Relaxed structures from a DFT study of a Si vacancy near the interface of SiO2 on relaxed Si0.5Ge0.5(001)

They can include metastable forms and reference structures, such as a clean host or a free molecule. Learned potentials proposed many of the starting structures, and made any amorphous part.

A periodic cell (Ge47H4O72Si88, charge -1, net moment 1 μB), relaxed in r2SCAN:
211
Lattice="11.1006 0 0 0 11.1006 0 0.0499 0.6202 30.3851" pbc="T T T"
H 2.743 8.346 0.01
O 10.514 5.505 0.195
O 0.107 0.242 0.443
Ge 1.719 7.355 0.545
Si 1.284 1.339 0.616
O 2.721 0.541 0.728
Ge 6.368 1.182 0.689
Si 4.71 4.88 0.768
Si 6.546 6.51 0.753
Si 10.012 10.295 0.837
Si 9.579 4.397 0.924
Si 4.2 0.183 1.351
O 4.456 9.654 1.412
Si 2.863 5.769 1.947
Si 5.582 8.525 1.946
Si 8.219 0.195 2.002
Ge 0.079 2.893 2.046
Ge 0.13 8.577 1.998
Ge 5.693 3.098 2.053
Si 8.216 5.727 2.301
Ge 4.26 1.559 3.349
Si 1.499 4.344 3.325
Ge 9.656 1.562 3.421
Ge 4.232 7.123 3.392
Ge 9.773 7.166 3.393
Si 7.047 9.787 3.372
Si 7.017 4.28 3.621
Si 1.415 9.814 3.551
Si 2.817 2.924 4.71
Ge 0.077 5.69 4.74
Ge 5.654 0.126 4.751
Ge 11.08 0.122 4.807
Si 2.883 8.524 4.816
Si 8.409 8.511 4.807
Si 8.412 2.945 4.91
Ge 5.544 5.667 4.857
Ge 1.446 1.555 6.134
Ge 7.037 1.501 6.215
Si 4.135 4.272 6.177
Si 9.783 4.349 6.194
Ge 1.484 7.091 6.16
Ge 7.02 7.096 6.173
Si 4.221 9.907 6.167
Si 9.714 9.864 6.226
Ge 5.614 8.537 7.549
Si 2.819 11.242 7.526
Ge 5.595 2.944 7.551
Ge 0.076 2.97 7.56
Si 2.8 5.653 7.555
Si 8.38 5.687 7.553
Ge 0.064 8.505 7.562
Si 8.376 11.215 7.609
Ge 4.167 1.543 8.937
Ge 9.755 1.545 8.942
Si 7.018 4.315 8.928
Ge 4.181 7.093 8.899
Ge 9.722 7.097 8.945
Si 1.478 9.879 8.936
Si 1.455 4.321 8.96
Si 6.998 9.879 8.966
Si 2.826 2.97 10.319
Si 8.386 2.956 10.305
Ge 0.02 5.661 10.325
Ge 5.589 5.684 10.294
Si 2.83 8.497 10.305
Si 8.347 8.513 10.315
Ge 0.07 11.238 10.336
Ge 5.591 11.246 10.338
Ge 1.479 1.582 11.729
Ge 7.026 1.579 11.713
Si 4.176 4.336 11.688
Si 9.715 4.301 11.716
Ge 1.455 7.068 11.683
Ge 6.982 7.102 11.7
Si 4.186 9.865 11.69
Si 9.71 9.87 11.667
Ge 11.089 8.468 13.009
Ge 0.051 2.994 13.133
Ge 5.623 3.044 13.077
Si 2.79 5.641 13.091
Si 8.331 5.667 13.055
Ge 5.557 8.5 13.105
Si 2.862 11.248 13.058
Si 8.386 11.237 13.071
Si 1.4 9.871 14.285
Ge 4.275 1.576 14.431
Ge 9.722 7.001 14.433
Si 7.042 9.844 14.426
Ge 9.714 1.572 14.482
Si 6.95 4.446 14.526
Ge 4.081 7.086 14.475
Si 1.468 4.321 14.575
Si 2.633 8.512 15.741
Si 8.333 3.032 15.808
Si 8.395 8.466 15.782
Ge 0.077 11.204 15.773
Ge 5.721 11.235 15.816
Si 2.838 2.866 15.889
Ge 0.068 5.738 15.979
Ge 5.514 5.835 15.959
Si 2.008 0.846 16.94
Ge 3.752 10.255 16.864
Si 10.195 9.407 16.979
Si 7.129 1.562 17.144
Si 0.844 7.757 17.106
Si 4.218 4.269 17.243
Ge 9.829 4.153 17.329
Si 6.941 7.32 17.252
H 10.812 3.08 17.814
O 8.352 0.91 18.053
O 7.634 6.195 18.189
O 3.245 5.076 18.341
O 6.34 8.446 18.294
H 3.931 9.894 18.331
Si 5.491 2.639 18.394
O 9.797 9.849 18.52
O 1.805 0.74 18.592
O 4.308 1.565 18.775
O 1.075 7.658 18.752
Si 8.8 5.474 19.037
Si 8.875 10.997 19.2
Si 2.869 1.542 19.517
O 0.845 5.185 19.502
O 9.826 6.632 19.549
O 2.199 2.994 19.589
Si 2.329 4.575 19.588
O 6.192 3.092 19.782
Si 0.321 6.688 19.811
Si 6.511 9.075 19.784
O 7.546 10.309 19.819
O 9.761 0.691 20.309
O 8.102 4.797 20.333
O 5.072 9.608 20.326
Si 6.671 4.217 20.828
O 5.517 5.353 20.844
O 7.031 7.94 20.832
O 3.144 0.972 20.976
O 2.938 4.99 21.012
O 3.851 7.406 21.039
O 0.637 7.121 21.322
Si 4.159 5.893 21.526
Si 4.277 8.883 21.552
Si 10.354 11.4 21.777
O 0.862 11.367 21.91
O 2.986 9.712 22.024
O 9.834 9.891 22
O 6.877 3.488 22.233
Si 2.451 11.244 22.169
Si 6.796 7.899 22.445
O 5.381 8.657 22.736
O 9.77 1.291 22.897
Si 0.48 6.859 22.909
O 6.793 6.381 22.974
O 4.187 5.796 23.13
O 10.888 5.437 23.23
O 7.975 8.605 23.235
Si 9.488 9.082 23.347
O 10.599 7.953 23.549
O 2.909 0.743 23.577
O 1.909 6.947 23.627
O 5.058 2.254 23.703
Si 6.47 3.014 23.723
O 7.593 1.975 24.233
Si 9.204 1.951 24.264
O 9.751 3.445 24.322
Si 3.172 6.228 24.324
Si 10.021 4.997 24.527
Si 7.048 5.857 24.498
Si 4.032 1.349 24.592
O 6.439 4.36 24.638
O 9.489 10 24.633
O 8.646 5.817 24.67
O 2.775 4.88 25.093
O 3.845 7.274 25.327
O 4.779 11.323 25.424
O 9.708 1.215 25.608
O 3.249 2.357 25.579
O 6.418 6.893 25.555
O 10.838 5.27 25.889
O 0.624 10.602 25.905
Si 10.117 10.775 25.867
Si 3.19 3.814 26.231
Si 5.115 7.554 26.303
O 5.231 9.097 26.616
Si 4.644 10.623 26.945
O 4.55 4.213 26.996
O 2.978 10.426 27.071
O 9.507 10.15 27.227
O 2.051 3.83 27.345
Si 1.489 10.897 27.263
Si 10.572 5.117 27.472
O 1.186 1.357 27.587
O 4.933 6.717 27.689
O 10.709 3.558 27.933
O 9.088 5.651 27.868
Si 1.064 2.851 28.13
Si 5.124 5.177 28.148
O 0.579 6.045 28.226
O 5.253 11.358 28.153
O 6.682 4.763 28.303
O 0.736 10.08 28.467
Si 10.262 9.683 28.574
O 10.238 8.1 28.867
Si 7.95 5.457 29.003
Si 0.209 7.029 29.463
H 6.773 2.024 29.613
O 4.412 5.019 29.604
O 1.465 2.887 29.688
O 7.417 6.854 29.694
O 9.485 10.395 29.796
O 8.58 4.47 30.155

A periodic cell (Ge47H4O72Si88), relaxed in r2SCAN:
211
Lattice="11.1006 0 0 0 11.1006 0 0.0499 0.6202 30.3851" pbc="T T T"
Si 1.603 1.152 -0.002
O 10.336 5.649 0.123
O 0.294 0.212 0.313
Ge 6.447 1.174 0.479
Ge 1.685 7.363 0.49
O 4.78 9.452 0.649
Si 4.679 4.798 0.738
Si 6.591 6.394 0.719
Si 10.155 10.334 0.777
Si 9.561 4.45 0.898
O 1.551 2.297 1.143
Si 5.666 8.465 1.663
Si 8.283 0.223 1.865
Si 2.86 5.802 1.901
Ge 5.405 2.843 1.969
Ge 0.108 3.06 2.021
Ge 0.29 8.72 2.027
Si 8.195 5.677 2.32
Si 7.01 9.818 3.187
Ge 3.826 1.323 3.347
Ge 9.682 1.598 3.315
Ge 4.23 7.239 3.255
Ge 9.789 7.234 3.349
Si 1.505 4.456 3.358
Si 1.724 10.177 3.445
Si 6.864 4.165 3.514
Ge 5.551 11.188 4.617
Ge 0.025 0.182 4.727
Si 2.759 2.981 4.737
Ge 5.505 5.708 4.738
Ge 0.04 5.763 4.739
Si 2.902 8.611 4.746
Si 8.363 8.574 4.704
Si 8.373 2.957 4.811
Ge 6.972 1.506 6.088
Si 4.121 4.339 6.133
Si 9.728 4.376 6.135
Ge 7.004 7.119 6.079
Ge 1.476 7.182 6.097
Si 9.71 9.91 6.118
Ge 1.389 1.622 6.151
Si 4.232 9.904 6.16
Si 2.806 0.176 7.484
Ge 5.582 2.976 7.479
Si 2.773 5.715 7.503
Si 8.348 5.721 7.497
Ge 5.616 8.533 7.522
Ge 0.038 8.563 7.506
Si 8.342 11.24 7.508
Ge 11.109 3.019 7.551
Ge 4.156 1.579 8.891
Ge 9.693 1.568 8.897
Si 6.996 4.342 8.883
Si 1.426 4.374 8.916
Ge 4.165 7.114 8.877
Ge 9.708 7.13 8.892
Si 1.458 9.919 8.897
Si 7.004 9.897 8.914
Si 2.806 3.007 10.274
Si 8.354 2.982 10.278
Ge 5.566 5.697 10.269
Ge 11.101 5.701 10.299
Si 2.808 8.528 10.274
Si 8.341 8.538 10.283
Ge 0.037 11.27 10.294
Ge 5.586 11.271 10.29
Si 9.699 9.892 11.646
Ge 1.457 1.614 11.69
Ge 7.006 1.601 11.695
Si 9.699 4.321 11.689
Si 4.155 4.355 11.671
Ge 1.443 7.096 11.667
Ge 6.971 7.12 11.67
Si 4.176 9.89 11.656
Si 8.315 5.68 13.037
Ge 11.081 8.498 12.999
Si 2.845 11.274 13.029
Ge 0.038 3.017 13.118
Ge 5.6 3.059 13.067
Si 2.776 5.66 13.083
Ge 5.543 8.519 13.081
Si 8.375 11.259 13.055
Si 1.396 9.895 14.282
Ge 4.254 1.594 14.429
Ge 9.716 7.011 14.413
Si 7.03 9.861 14.409
Ge 9.711 1.586 14.479
Si 6.94 4.453 14.525
Ge 4.076 7.101 14.471
Si 1.459 4.332 14.575
Si 2.626 8.527 15.74
Si 8.326 3.037 15.82
Si 8.387 8.474 15.759
Ge 0.081 11.222 15.786
Ge 5.71 11.25 15.809
Si 2.824 2.876 15.912
Ge 0.056 5.751 15.977
Ge 5.506 5.842 15.969
Ge 3.753 10.262 16.871
Si 2.009 0.85 16.986
Si 10.19 9.405 16.959
Si 0.839 7.76 17.117
Si 7.126 1.559 17.162
Si 6.953 7.325 17.249
Ge 9.821 4.168 17.342
Si 4.215 4.272 17.274
H 10.813 3.098 17.822
O 8.329 0.889 18.089
O 7.651 6.219 18.208
O 6.364 8.464 18.29
H 3.95 9.888 18.333
Si 5.496 2.64 18.423
O 3.268 5.06 18.412
O 9.779 9.817 18.505
O 1.828 0.731 18.647
O 4.316 1.571 18.828
O 1.057 7.662 18.769
Si 8.8 5.483 19.068
Si 8.888 10.968 19.211
Si 2.882 1.543 19.575
O 2.191 2.986 19.649
O 0.864 5.201 19.566
O 9.83 6.625 19.612
Si 2.338 4.568 19.652
O 6.189 3.097 19.818
Si 6.531 9.048 19.794
Si 0.326 6.702 19.855
O 7.581 10.273 19.882
O 9.838 0.649 20.285
O 5.085 9.559 20.347
O 8.088 4.809 20.365
O 7.022 7.875 20.821
Si 6.675 4.202 20.876
O 5.51 5.321 20.961
O 3.176 1.002 21.054
O 2.932 4.96 21.093
O 3.855 7.368 21.164
O 0.644 7.157 21.37
Si 4.147 5.847 21.638
Si 4.312 8.857 21.598
Si 10.421 11.389 21.762
O 9.911 9.88 22.001
O 0.923 11.381 22.016
O 3.038 9.712 22.075
Si 2.519 11.243 22.244
O 6.896 3.458 22.279
Si 6.829 7.852 22.434
O 9.777 1.286 22.842
O 5.44 8.647 22.768
O 6.822 6.357 23.032
Si 0.54 6.937 22.968
O 8.043 8.543 23.175
O 11.014 5.5 23.347
O 4.151 5.715 23.254
Si 9.516 9.096 23.344
O 10.663 8.023 23.637
O 3.041 0.659 23.687
O 1.978 7.079 23.672
O 5.14 2.244 23.848
Si 6.546 3.021 23.789
Si 9.257 1.965 24.206
O 9.733 3.481 24.171
O 7.647 1.948 24.28
Si 3.182 6.313 24.416
Si 10.092 4.979 24.568
Si 7.152 5.875 24.551
O 9.358 10.047 24.61
Si 4.033 1.445 24.706
O 6.567 4.368 24.709
O 8.753 5.865 24.738
O 3.959 7.393 25.324
O 2.664 5.11 25.354
O 9.833 1.261 25.547
O 3.151 2.547 25.473
O 6.526 6.943 25.6
O 0.566 10.448 25.818
Si 10.077 10.788 25.812
O 4.736 11.579 25.817
O 10.887 5 25.969
Si 3.145 3.909 26.319
Si 5.213 7.582 26.326
O 5.318 9.155 26.713
O 4.591 4.246 26.948
O 2.9 10.2 27.019
Si 4.488 10.517 27.032
Si 1.429 10.807 27.144
O 9.462 10.259 27.213
O 1.319 1.306 27.306
O 2.196 3.721 27.598
Si 10.643 4.936 27.56
O 4.997 6.744 27.696
O 9.139 5.469 27.874
O 10.851 3.415 28.133
Si 5.153 5.185 28.13
Si 1.193 2.626 28.25
O 6.693 4.715 28.28
O 0.599 5.951 28.273
O 0.704 10.13 28.424
Si 10.239 9.687 28.513
O 4.84 11.089 28.523
O 10.26 8.086 28.635
Si 7.975 5.377 28.991
Si 0.165 7.044 29.396
O 4.385 5.012 29.546
H 7.072 2.402 29.589
O 7.443 6.793 29.637
O 9.534 10.327 29.806
Si 4.644 11.437 30.13
O 8.565 4.418 30.181
H 2.793 8.884 30.249
O 3.112 0.958 30.34

A periodic cell (Ge47H4O72Si88), relaxed in r2SCAN:
211
Lattice="11.1006 0 0 0 11.1006 0 0.0499 0.6202 30.3851" pbc="T T T"
O 10.434 5.526 0.196
O 3.04 0.313 0.27
O 0.312 0.137 0.373
Si 1.588 1.149 0.502
Ge 6.445 1.13 0.546
Ge 1.697 7.339 0.539
Si 4.684 4.762 0.743
O 4.789 9.392 0.708
Si 6.607 6.329 0.758
Si 10.132 10.299 0.837
Si 9.636 4.287 0.886
Si 5.676 8.403 1.717
Si 8.282 0.195 1.939
Ge 0.223 2.791 1.945
Si 2.863 5.745 1.916
Ge 5.406 2.817 1.998
Ge 0.255 8.65 2.061
Si 8.239 5.551 2.305
Si 7.015 9.764 3.228
Si 1.495 4.326 3.299
Ge 4.225 7.182 3.283
Ge 3.841 1.294 3.385
Ge 9.694 1.58 3.362
Ge 9.775 7.142 3.357
Si 6.866 4.123 3.542
Si 1.674 10.103 3.485
Ge 5.552 11.134 4.644
Ge 0.051 5.665 4.708
Si 8.367 8.505 4.724
Ge 11.106 0.137 4.769
Si 2.76 2.941 4.76
Si 8.366 2.915 4.846
Ge 5.511 5.668 4.761
Si 2.893 8.556 4.765
Ge 6.971 1.458 6.112
Ge 1.467 7.104 6.089
Ge 7.004 7.073 6.107
Si 9.707 9.847 6.142
Ge 1.391 1.577 6.171
Si 4.126 4.296 6.151
Si 9.731 4.332 6.151
Si 4.22 9.858 6.177
Ge 5.582 2.934 7.498
Si 2.777 5.671 7.516
Si 8.356 5.681 7.516
Ge 0.044 8.5 7.512
Ge 5.614 8.494 7.538
Si 2.805 11.236 7.504
Si 8.343 11.19 7.525
Ge 11.111 2.977 7.567
Ge 4.155 1.542 8.908
Ge 9.694 1.527 8.909
Si 1.427 4.337 8.929
Si 6.999 4.303 8.896
Ge 4.162 7.076 8.89
Ge 9.709 7.092 8.91
Si 1.457 9.871 8.905
Si 7 9.861 8.93
Si 8.359 2.947 10.29
Si 2.808 2.974 10.286
Ge 5.571 5.665 10.279
Ge 11.106 5.669 10.312
Si 2.813 8.494 10.287
Si 8.344 8.507 10.295
Ge 0.041 11.231 10.303
Ge 5.59 11.241 10.305
Ge 1.459 1.583 11.698
Ge 7.01 1.573 11.709
Si 4.157 4.326 11.68
Si 9.702 4.294 11.698
Ge 1.445 7.068 11.678
Ge 6.973 7.093 11.679
Si 4.181 9.862 11.666
Si 9.699 9.865 11.658
Si 8.322 5.661 13.044
Ge 11.087 8.477 13.006
Si 2.855 11.252 13.034
Ge 0.043 2.993 13.123
Ge 5.605 3.037 13.076
Si 2.781 5.636 13.09
Ge 5.551 8.498 13.09
Si 8.38 11.235 13.069
Si 1.402 9.882 14.282
Ge 4.264 1.57 14.439
Ge 9.721 6.997 14.421
Si 7.036 9.84 14.425
Ge 9.715 1.571 14.487
Si 6.944 4.44 14.527
Ge 4.08 7.084 14.471
Si 1.463 4.311 14.58
Si 2.635 8.517 15.735
Si 8.33 3.03 15.82
Si 8.403 8.463 15.773
Ge 0.095 11.216 15.787
Ge 5.722 11.233 15.829
Si 2.833 2.857 15.912
Ge 0.065 5.739 15.978
Ge 5.514 5.836 15.968
Ge 3.755 10.247 16.88
Si 2.019 0.84 16.999
Si 10.203 9.411 16.971
Si 0.847 7.757 17.103
Si 7.138 1.56 17.173
Ge 9.82 4.167 17.342
Si 4.217 4.266 17.262
Si 6.957 7.324 17.254
H 10.807 3.099 17.834
O 8.363 0.927 18.101
O 7.626 6.211 18.227
O 6.384 8.49 18.274
H 3.939 9.862 18.339
Si 5.499 2.644 18.425
O 3.249 5.07 18.37
O 9.822 9.859 18.517
O 1.838 0.733 18.662
O 4.324 1.576 18.849
O 1.072 7.666 18.752
Si 8.801 5.488 19.064
Si 8.925 11.007 19.224
Si 2.884 1.562 19.586
O 2.191 3.005 19.633
Si 2.333 4.586 19.622
O 0.854 5.211 19.559
O 9.827 6.646 19.581
O 6.205 3.114 19.809
Si 0.324 6.718 19.832
Si 6.551 9.094 19.77
O 7.612 10.305 19.871
O 9.849 0.688 20.323
O 5.112 9.639 20.309
O 8.114 4.81 20.375
O 7.026 7.923 20.804
Si 6.677 4.235 20.856
O 5.534 5.38 20.876
O 2.955 5 21.047
O 3.863 7.429 21.003
O 3.164 1.056 21.081
O 0.635 7.193 21.34
Si 4.167 5.927 21.527
Si 4.3 8.902 21.513
Si 10.42 11.43 21.809
O 3.006 9.725 21.987
O 9.914 9.919 22.033
O 0.922 11.425 22.065
Si 2.52 11.254 22.248
O 6.835 3.51 22.278
Si 6.805 7.909 22.413
O 5.39 8.67 22.713
O 9.772 1.311 22.906
Si 0.508 6.949 22.931
O 6.822 6.412 22.999
O 4.194 5.886 23.141
O 7.986 8.64 23.173
O 10.97 5.505 23.268
Si 9.488 9.117 23.354
O 1.942 7.103 23.642
O 10.601 8.001 23.61
O 3.097 0.58 23.7
Si 6.506 3.073 23.792
O 5.151 2.214 23.876
Si 9.262 2.001 24.273
O 7.657 2.074 24.301
O 9.859 3.475 24.306
Si 3.21 6.387 24.326
Si 10.088 5.031 24.539
Si 7.099 5.92 24.522
Si 4.054 1.394 24.731
O 6.449 4.437 24.686
O 8.695 5.831 24.685
O 9.374 10.027 24.651
O 2.798 5.085 25.165
O 3.931 7.452 25.299
O 3.131 2.493 25.454
O 9.727 1.246 25.627
O 6.495 7.008 25.57
O 10.89 5.261 25.915
O 0.539 10.556 25.893
Si 10.034 10.783 25.874
O 4.742 11.571 25.891
Si 3.162 3.914 26.198
Si 5.173 7.601 26.329
O 5.244 9.152 26.817
O 4.557 4.167 26.968
O 2.847 10.27 27.073
Si 4.439 10.538 27.126
Si 1.379 10.867 27.244
O 2.04 3.873 27.324
O 9.427 10.185 27.252
O 1.268 1.352 27.509
Si 10.603 5.082 27.489
O 4.959 6.684 27.647
O 9.096 5.581 27.835
O 10.748 3.521 27.966
Si 1.117 2.836 28.113
Si 5.143 5.139 28.115
O 6.692 4.694 28.263
O 0.571 6.029 28.267
O 0.659 10.096 28.469
Si 10.193 9.672 28.583
O 4.73 11.114 28.637
O 10.191 8.085 28.826
Si 7.972 5.368 28.977
O 4.399 4.988 29.546
Si 0.162 7.032 29.476
H 7.055 2.341 29.64
O 1.614 2.807 29.637
O 7.423 6.758 29.659
O 9.489 10.39 29.836
O 8.617 4.382 30.116
H 2.786 8.885 30.305
Si 4.6 11.418 30.269

A periodic cell (Ge47H4O72Si88), relaxed in r2SCAN:
211
Lattice="11.1006 0 0 0 11.1006 0 0.0499 0.6202 30.3851" pbc="T T T"
O 10.408 5.505 0.099
O 3.346 0.096 0.222
H 2.59 8.427 0.18
Ge 6.636 1.103 0.477
O 5.078 9.244 0.45
Ge 1.709 7.25 0.578
Si 4.735 4.769 0.689
Si 6.651 6.301 0.715
Si 2.114 1.001 0.95
Si 9.655 4.282 0.885
Si 10.387 10.23 1.082
O 0.983 10.825 1.51
Si 5.802 8.351 1.637
Ge 0.189 2.806 1.897
Ge 5.539 2.845 1.885
Si 2.896 5.69 1.915
Si 8.406 0.201 1.954
Ge 11.056 8.202 2.044
Si 8.185 5.469 2.275
Ge 3.758 1.542 2.989
Ge 4.234 7.226 3.185
Si 7.003 9.801 3.163
Si 1.141 9.863 3.243
Si 1.392 4.374 3.268
Ge 9.637 1.71 3.365
Ge 9.531 7.004 3.448
Si 6.814 4.12 3.517
Ge 5.408 0.133 4.408
Si 2.819 8.654 4.534
Si 2.73 2.991 4.629
Ge 10.985 0.181 4.706
Ge 5.458 5.702 4.705
Ge 11.079 5.674 4.723
Si 8.255 8.542 4.728
Si 8.279 2.95 4.866
Ge 6.843 1.464 6.024
Ge 1.387 1.578 6.047
Ge 1.402 7.201 5.979
Si 4.128 9.937 6
Si 4.052 4.334 6.074
Ge 6.923 7.087 6.091
Si 9.624 9.884 6.109
Si 9.677 4.338 6.158
Si 2.756 0.159 7.427
Ge 5.506 2.969 7.435
Si 2.711 5.736 7.425
Ge 5.503 8.547 7.431
Ge 11.088 2.957 7.495
Si 8.301 5.707 7.497
Ge 11.087 8.549 7.463
Si 8.238 11.221 7.466
Ge 9.635 1.541 8.846
Ge 4.088 7.124 8.825
Ge 4.093 1.571 8.851
Si 6.934 4.323 8.851
Si 1.373 4.367 8.851
Ge 9.659 7.125 8.869
Si 1.406 9.907 8.853
Si 6.907 9.882 8.866
Si 2.752 3.01 10.231
Si 8.31 2.971 10.239
Ge 5.51 5.704 10.221
Si 2.752 8.526 10.246
Si 8.273 8.535 10.24
Ge 11.056 5.686 10.261
Ge 5.524 11.268 10.26
Ge 11.083 11.257 10.255
Si 4.109 4.354 11.632
Ge 1.395 7.086 11.638
Ge 6.92 7.114 11.641
Si 4.124 9.888 11.633
Si 9.644 9.884 11.609
Ge 1.407 1.61 11.654
Ge 6.962 1.592 11.662
Si 9.653 4.313 11.657
Ge 5.562 3.062 13.036
Si 8.274 5.678 13.012
Ge 11.032 8.493 12.967
Si 2.803 11.278 13.007
Si 8.335 11.256 13.028
Ge 11.098 3.014 13.09
Si 2.74 5.659 13.055
Ge 5.502 8.522 13.06
Si 1.353 9.892 14.257
Ge 4.225 1.595 14.411
Ge 9.676 7.015 14.393
Si 6.996 9.864 14.393
Ge 9.678 1.58 14.456
Si 1.426 4.331 14.547
Si 6.905 4.451 14.504
Ge 4.042 7.098 14.453
Si 2.591 8.53 15.72
Si 8.359 8.485 15.748
Si 8.302 3.036 15.799
Ge 0.053 11.223 15.771
Ge 5.696 11.263 15.808
Si 2.794 2.88 15.892
Ge 0.033 5.761 15.949
Ge 5.483 5.852 15.958
Ge 3.729 10.262 16.851
Si 1.986 0.854 16.975
Si 10.165 9.411 16.957
Si 0.815 7.761 17.116
Si 7.131 1.568 17.179
Si 6.937 7.339 17.249
Ge 9.811 4.17 17.306
Si 4.197 4.268 17.251
H 10.808 3.103 17.782
O 8.347 0.933 18.122
O 7.656 6.228 18.186
O 6.369 8.468 18.313
H 3.924 9.874 18.312
Si 5.477 2.643 18.413
O 3.268 5.053 18.406
O 9.763 9.833 18.504
O 1.812 0.738 18.638
O 4.305 1.557 18.799
O 1.044 7.651 18.768
Si 8.803 5.478 19.038
Si 8.896 10.988 19.232
Si 2.881 1.534 19.567
O 0.877 5.19 19.58
O 9.833 6.606 19.609
O 2.204 2.982 19.663
Si 2.354 4.562 19.657
O 6.108 3.131 19.827
Si 6.541 9.069 19.811
Si 0.327 6.687 19.863
O 7.573 10.309 19.886
O 9.854 0.618 20.337
O 8.085 4.783 20.318
O 5.091 9.564 20.367
Si 6.663 4.232 20.856
O 7.071 7.927 20.852
O 3.194 0.986 21.04
O 5.543 5.394 20.959
O 2.968 4.958 21.091
O 3.836 7.387 21.177
O 0.638 7.128 21.387
Si 4.164 5.871 21.638
Si 4.316 8.866 21.618
Si 10.447 11.392 21.82
O 3.045 9.723 22.103
O 9.985 9.883 22.115
O 0.952 11.437 22.064
O 6.894 3.503 22.265
Si 2.551 11.263 22.264
Si 6.869 7.905 22.464
O 5.445 8.641 22.785
O 9.774 1.277 22.895
O 6.923 6.399 23.034
Si 0.545 6.894 22.986
O 8.033 8.657 23.237
O 4.189 5.727 23.253
O 11.043 5.446 23.372
Si 9.548 9.095 23.444
O 3.124 0.676 23.691
O 1.985 7.035 23.695
O 10.645 7.952 23.665
Si 6.541 3.085 23.777
O 5.087 2.404 23.852
O 7.588 1.95 24.243
Si 9.2 1.971 24.227
O 9.665 3.491 24.193
Si 3.201 6.27 24.428
Si 10.112 4.96 24.602
Si 7.22 5.918 24.559
Si 4.105 1.465 24.719
O 6.633 4.415 24.71
O 8.815 5.905 24.794
O 9.457 9.97 24.775
O 2.696 5.02 25.322
O 3.963 7.341 25.362
O 9.728 1.287 25.595
O 3.168 2.436 25.609
O 6.562 6.988 25.582
O 4.977 0.528 25.742
O 0.655 10.693 25.807
Si 10.143 10.86 25.898
O 10.924 4.918 25.997
Si 3.179 3.866 26.349
Si 5.243 7.589 26.321
O 5.345 9.167 26.684
O 4.639 4.254 26.913
O 3.04 10.465 26.866
Si 4.641 10.604 26.974
Si 1.548 10.92 27.141
O 9.662 10.369 27.371
O 1.248 1.336 27.602
Si 10.683 5.014 27.587
O 2.272 3.737 27.668
O 5.073 6.747 27.696
O 9.155 5.486 27.86
Si 5.2 5.179 28.107
O 0.542 6.2 28.169
O 10.962 3.574 28.32
O 6.726 4.677 28.284
O 0.998 9.92 28.29
Si 1.257 2.727 28.417
O 4.978 11.135 28.485
Si 10.52 9.847 28.642
Si 8.015 5.331 28.991
O 10.226 8.314 29.045
O 4.399 5.004 29.504
Si 0.151 7.098 29.471
H 7.264 2.308 29.579
O 7.5 6.751 29.632
O 10.257 10.897 29.85
O 1.659 2.374 29.936
Si 4.884 11.322 30.133
O 8.61 4.348 30.15
